Simulation summary

CaCu3Se3 (space group R-3), substitutional Mg impurity at the Ca site, 1 in 4 by r²SCAN+rVV10 -> average DOS within approximately ±0.4 eV of the Fermi level 0.609 states/eV per atom
PdPtZn4(100) slab (space group C2/m), 4.1 Å film by HISS (remark: doubtful) -> work function φ 3.40 eV